Crystal	Symmetry	System	Functional	Calculated band gap [eV]
monoclinic Cs2CaCd2S4	C2/m	-	evGW0@PBEsol	3.30
rhombohedral TaMoCN	R-3m	-	DFT (PBEsol)	0.00
TaRhAl5	P4/mmm	-	r2SCAN meta-GGA	0.00
tetragonal Ta3B2	P4/mbm	-	rSCAN	0.00
Sb4MnSe8	R-3m	-	PBEsol+DMFT	0.00
trigonal ordered CsLaTe0.5Se1.5	P3m1	-	evGW0@r2SCAN	2.89
tetragonal Na2PbSiSe4	I-42m	cell parameters taken from Na2BaSiSe4	HSE12s	2.34
V2SSe3	Pmm2	on the lattice of Mo2SSe3	vdW-DF-C09	0.00
rhombohedral ordered CoPSe0.75S0.25	R3	+3% biaxial (11-20) strain at constant perpendicular cell length	TM	0.79
orthorhombic Ga2AlSb3	F222	-	r2SCAN meta-GGA	0.00
monoclinic Ba2CaNbS6	C2/m	2 GPa	HSE06 hybrid DFT	0.00
monoclinic C10H2Cl2O2S2	P21/c	6 GPa	HSE06+D3(BJ)	0.91